Computed values

| formula | case | theory | nearest-neighbor N-Se distance (charge state 0) [Å] | nearest-neighbor N-Se distance (charge state -1) [Å] |
|---|---|---|---|---|
| B1 lead selenide | N at an interstitial site (N$_{\mathrm{i}}$) | DFT-HSE06 | 1.83 | 1.86 |